When a single Cu adatom on the Co(0001) surface whose outermost layer is one-quarter Ir is calculated with RPBE (remark: the added element's arrangement is assumed), the distance to the nearest Co atom (at its lowest site) is 2.46 Å, the height above the clean surface's outermost atom (at its lowest site) is 1.96 Å, the Bader charge (at its lowest site) is 0.12 e and the magnitude of its Hirshfeld spin moment (at its lowest site) is 0.10 μB.